Relaxed structures from a DFT study of the etch step (*Si)3SiBr + H2O(g) → (*Si)2SiBr(OH) + *SiH (H2O breaking the Si-Si back bond) on Si(111), with one Br on each top Si atom

They can include metastable forms, forms that only their symmetry keeps from distorting, and reference structures, such as a clean host or a free molecule. Many lattices were held, and may come from another functional. Learned potentials proposed many of the starting structures, and made any amorphous part.

A slab (9 Br, 11 H, 1 O and 54 Si atoms), relaxed in r2SCAN+rVV10 with the first 27 atoms held:
75
Lattice="11.531 0 0 -5.7655 9.9861 0 0 0 27.5" pbc="T T F"
H 1.922 1.11 6
H 5.765 1.11 6
H 9.609 1.11 6
H 0 4.438 6
H 3.844 4.438 6
H 7.687 4.438 6
H -1.922 7.767 6
H 1.922 7.767 6
H 5.766 7.767 6
Si 1.922 1.11 7.496
Si 5.765 1.11 7.496
Si 9.609 1.11 7.496
Si 0 4.438 7.496
Si 3.844 4.438 7.496
Si 7.687 4.438 7.496
Si -1.922 7.767 7.496
Si 1.922 7.767 7.496
Si 5.766 7.767 7.496
Si 0 0 8.28
Si 3.844 0 8.28
Si 7.687 0 8.28
Si -1.922 3.329 8.28
Si 1.922 3.329 8.28
Si 5.766 3.329 8.28
Si -3.844 6.657 8.28
Si 0 6.657 8.28
Si 3.844 6.657 8.28
Si 7.689 -0.001 10.628
Si -1.92 3.326 10.628
Si 1.925 3.327 10.627
Si 5.769 3.328 10.626
Si -3.843 6.657 10.627
Si 0 6.656 10.627
Si 3.845 6.656 10.627
Si -5.763 9.985 10.626
Si -1.919 9.985 10.627
Si 0.003 2.218 11.41
Si 3.847 2.218 11.411
Si 7.69 2.217 11.415
Si -1.921 5.545 11.411
Si 1.924 5.546 11.411
Si 5.767 5.545 11.412
Si -3.841 8.875 11.411
Si 0.003 8.875 11.412
Si 3.847 8.876 11.41
Si 0.003 2.212 13.764
Si 3.848 2.218 13.765
Si 7.689 2.216 13.769
Si -1.922 5.545 13.764
Si 1.929 5.546 13.766
Si 5.77 5.547 13.765
Si -3.841 8.873 13.763
Si 0.004 8.876 13.766
Si 3.846 8.874 13.765
Si 1.927 1.106 14.529
Si 5.768 1.107 14.537
Si 9.611 1.106 14.533
Si 0.003 4.433 14.519
Si 3.851 4.436 14.531
Si 7.69 4.435 14.535
Si -1.918 7.765 14.531
Si 1.925 7.764 14.531
Si 5.769 7.765 14.531
Br 1.921 1.093 16.755
Br 5.761 1.109 16.759
Br 9.616 1.107 16.756
Br -0.028 4.439 16.751
Br 3.854 4.434 16.758
Br 7.685 4.433 16.759
Br -1.922 7.767 16.755
Br 1.927 7.765 16.756
Br 5.771 7.757 16.754
H 1.911 3.337 18.478
O 2.05 3.213 19.424
H 1.544 3.92 19.835
